bare W(110) versus amorphous SiO2 with 4.1 OH per nm², initial uptake of HfCl4 after the inhibitor pentanenitrile (100 Pa; a full layer wherever it stays), precursor at 10 Pa by transition-state theory on rev-vdW-DF2//r2SCAN+rVV10 (no better than guessing on published processes) (remark: this method missed its lab check on sticking probabilities; first steps on ideal surfaces, not a film's selectivity; one patch of a glass that a learned potential made; the limits are for a further step that takes 1 s or no time; the slab has a lower form; this approach missed its lab check on selectivity; uptake on W(110) is rough) => lower estimate of log10 of the relative uptake rate, W(110) vs. SiO2, at T = 150 °C -9.9, lower estimate of log10 of the relative uptake rate, W(110) vs. SiO2, at T = 250 °C -11.1, lower estimate of log10 of the relative uptake rate, W(110) vs. SiO2, at T = 350 °C -11.5, upper limit of log10(R_W(110)/R_SiO2) for uptake at 150 °C -4.9, upper limit of log10(R_W(110)/R_SiO2) for uptake at 250 °C -4.6, upper limit of log10(R_W(110)/R_SiO2) for uptake at 350 °C -4.1